SrHfAu2 (P4/mmm) was studied in HISS, where its calculated band-gap energy equals 0.00 eV.
Within MN12-SX, Hg$_3$GeS$_4$ (P1, No. 1) is found to have a calculated band-gap energy of 2.17 eV.